Simulation summary

Q: What does DFT-r2SCAN give for the (100) surface of BaPd2Sn2 (space group P4/nmm) (7.1 Å film)?
A: The specific surface energy is 0.80 J m⁻².

Q: What does rVV10 give for Nb2Si2W (1 0 0) (space group P4/mbm, No. 127) (9.8 Å slab) (remark: doubtful: it includes the strain energy of another functional's geometry)?
A: The specific surface energy is 2.44 J m⁻².

Q: What does DFT-HSE06 give for the (11-20) surface of Zr4CuC2N (space group R-3m) (6.6 Å film) (remark: doubtful: it includes the strain energy of another functional's geometry)?
A: The specific surface energy is 2.51 J m⁻².

Task: estimate the HISS+SOC result for the (10-10) surface of SrTe (space group P63/mmc) (11.9 Å film) (remark: doubtful: it includes the strain energy of another functional's geometry).
Answer: specific surface energy 0.48 J m⁻²

Task: estimate the DFT-r2SCAN result for RhTiZn (11-20) (space group P-3m1, No. 164) (4.3 Å slab).
Answer: specific surface energy 1.69 J m⁻²

Task: estimate the DFT-HSE06 result for AlAsGaSb (1 0 0) (space group Pmm2, No. 25) (6.3 Å slab).
Answer: specific surface energy 0.69 J m⁻²

Q: What does vdW-DF2 give for Hf2PtV (1 1 0) (space group P4/mmm, No. 123) (4.6 Å slab) (remark: doubtful: it includes the strain energy of another functional's geometry)?
A: The specific surface energy is 1.48 J m⁻².

Task: estimate the DFT-HSE06 result for CoGaRuTa (1 1 0) (space group F-43m, No. 216) (4.3 Å slab) (remark: doubtful: it includes the strain energy of another functional's geometry).
Answer: specific surface energy 2.39 J m⁻²

Q: What does DFT-HSE06 give for CoSi3Zr (1 0 0) (space group Cmmm, No. 65) (7.6 Å slab) (remark: doubtful: it includes the strain energy of another functional's geometry)?
A: The specific surface energy is 2.08 J m⁻².

Q: What does PET-OMat-S+D3(BJ) (machine-learned potential) give for Cd3MgTe5Zn (11-20) (space group R3m, No. 160) (6.8 Å slab)?
A: The specific surface energy is 0.40 J m⁻².

Q: What does DFT-r2SCAN give for the (010) surface of Au3In2Bi (space group Cmcm) (7.7 Å film) (remark: doubtful: it includes the strain energy of another functional's geometry)?
A: The specific surface energy is 0.69 J m⁻².

Task: estimate the DFT-PBEsol result for As2Cr (0 1 0) (space group Cmc21, No. 36) (5.7 Å slab) (remark: doubtful).
Answer: specific surface energy 0.90 J m⁻²